[RPA+ on r2SCAN's orbitals] β-Ga₂O₃, diffusion of O-site Cl via O vacancies, charge state +1 (remark: this method missed its lab check): ΔE_m ([0 1 0] direction) = 3.99 eV
[DFT-HSE06] GaN, O–As complex (O_N–As_N) (remark: shallow levels aren't counted): max. stable charge state = 2 e, lowest stable charge state q_min = 1 e
[DFT-r2SCAN] tetragonal Fe₃Co₄Al [P4/mmm, tetragonal], neutral vacant Co site (Va_Co), Co-rich conditions: formation energy without structural relaxation = 2.20 eV, net moment change = -2.8 Bohr magnetons
[DFT-r2SCAN] HfTi3N4 [Pm-3m], dilute Al solute (remark: it replaces Hf): enthalpy of dissolution per solute atom at saturation = 0.83 eV, volume change = -7.7 Å³ per solute atom
[DD-RSH-CAM] monoclinic La₂Si₂O₇ [C2/m, monoclinic], H interstitial defect (Hᵢ): E(+1/−1) - E_VBM = 5.50 eV, E_CBM - E(+1/−1) = 2.63 eV
[DFT-r2SCAN] orthorhombic La₂MgZnS₅(100) surface [Cmc2₁, orthorhombic], terminated by La₂MgZnS₅ over La₂MgZnS₅, from the bulk band edges: electron affinity = 3.54 eV
[DFT-r2SCAN] C15 TaCo₂ [Fd-3m, cubic], isolated Sr solute atom (remark: it replaces Ta): enthalpy of dissolution per solute atom at saturation = 3.33 eV, volume change = 9.0 Å³ per solute atom, μ_solute = -0.1 Bohr magnetons
[r2SCAN+rVV10 on a learned potential's paths] rock-salt BaSe [Fm-3m], Ba migration by the vacancy mechanism, charge: 2, path: the easiest: migration energy ΔE_m = 1.73 eV
[DFT-r2SCAN] monoclinic Hf₅TaC₆ [C2/m, monoclinic], dilute O substitutional on C (O_C) (remark: with a chemical potential of -1.38 eV for the replaced atom): solution energy E_sol (elemental solute reference) = -5.10 eV
[r2SCAN+rVV10] triclinic C₁₂H₁₀Cl₃N₂Sb(001) surface [P-1, triclinic], terminated by Cl over 5 H, from the bulk band edges: electron affinity = 4.01 eV
[HSE06 on a learned potential's paths] B3 BeS, Be vacancy diffusion, ion charge: 2, path: the easiest: migration energy ΔE_m = 1.66 eV
[DFT-r2SCAN] orthorhombic CaPdIn₂(100) surface [Cmcm, orthorhombic], terminated by CaPdIn₂ over CaPdIn₂: outward displacement of the outermost Ca atoms relative to the slab centre = -0.13 Å, outward displacement of the outermost Pd atoms relative to the slab centre = -0.14 Å, outward displacement of the outermost In atoms relative to the slab centre = 0.03 Å